DFT results

Ga4Rh (P-421c) was studied in PBEsol, where its density of electronic states g(E) within roughly 0.2 eV on either side of the Fermi level equals 0.281 states/eV per atom.
Within vdW-DF3-opt2, a neutral Zr-on-Pt antisite (next to 3 Se and 3 Te) in ZrPt2Se4Te2 (P3m1) (36-atom cell) is found to have a density of electronic states g(E) within roughly 0.4 eV on either side of the Fermi level of 0.272 states/eV per atom.
InPd7Ge2 (I4/mmm) was studied in PET-OMAD-S (machine-learned potential), where its VRH shear modulus G equals 50.81 GPa, its E_VRH equals 137.7 GPa, its elastic tensor component C11 equals 211.6 GPa, its elastic tensor component C12 equals 134.4 GPa, its elastic tensor component C13 equals 128.7 GPa and its elastic tensor component C33 equals 213.3 GPa.
a (10-10)-oriented Cd2Pb4Se5Te surface (P-3m1) (slab thickness = 7.4 Å) was studied in optB88-vdW, where its surface energy per unit area equals 0.51 J m-2.
A neutral Va_{Zn} center (next to 6 Hf, 3 In and 2 Zn) in InZn3Hf2 (Fmmm) (supercell size: 36 atoms, reference: pure elements) was studied in PBEsol, where its formation enthalpy equals 1.99 eV.
Mn substituting for Ni (site 2 of 2) in TiWNi2Si2 (P21/m) (1 in 8) was studied in PET-OMat-S (machine-learned potential), where its substitution energy E_sub equals 0.40 eV.
Within PBEsol, a Mn_{Mg} center in D019 YMg3 (P63/mmc) (substitution level 1/18) is found to have a density of electronic states g(E) within roughly 0.4 eV on either side of the Fermi level of 0.798 states/eV per atom, a spin polarization P close to the Fermi level of -4.69 %, a M_tot per cell of 3.372 μ_B and a maximum spin magnetic moment on a single atom of 3.897 μ_B.
A K_{Sr} center in TiSr6O8 (Fm-3m) (substitution level 1/12) was studied in r2SCAN (remark: doubtful), where its M_tot per cell equals 0.999 μ_B.
Y2PtTe (R-3m) was studied in r²SCAN+D3(BJ), where its calculated band gap equals 0.00 eV.
Within r2SCAN, Sn substituting for Lu in Lu2Si2O7 (C2/m) (1 in 6) is found to have a M_tot per cell of 1 μ_B and a maximum spin magnetic moment on a single atom of 0.246 μ_B.
A neutral Va_{Sc} center (site 5 of 6) in InSc6YN8 (R3m) (calculated in a cell of 48 atoms) was studied in PBEsol (remark: doubtful: the moment doesn't fit the electron count, so bands are partly filled on this k-mesh), where its M_tot per cell equals 1.435 μ_B and its maximum spin magnetic moment on a single atom equals 0.266 μ_B.
A neutral Cu_{i} center in Ga3InAs3Sb (Amm2) (calculated in a cell of 32 atoms) was studied in r2SCAN, where its calculated largest energy gap near the Fermi level equals 0.216 eV and its calculated E_LUMO − E_HOMO equals 0.000 eV.
a (100)-oriented PtIr surface (P4/nmm) (slab thickness = 8.2 Å) was studied in vdW-DF3-opt2 (remark: doubtful: it includes the strain energy of another functional's geometry), where its surface energy per unit area equals 2.84 J m-2.
A neutral Mo_{Hf} center in MoHfN2 (P-6m2) (calculated in a cell of 32 atoms) was studied in r2SCAN, where its density of electronic states g(E) within roughly 0.4 eV on either side of the Fermi level equals 0.459 states/eV per atom.
Within PBEsol, Zn4La4Si3Ge (Imm2) is found to have an E_form of -0.68 eV/atom.
An Ag_{Rh} center in PtRh3 (Pm-3m) (substitution level 1/24) was studied in PBEsol, where its density of electronic states g(E) within roughly 0.4 eV on either side of the Fermi level equals 1.485 states/eV per atom.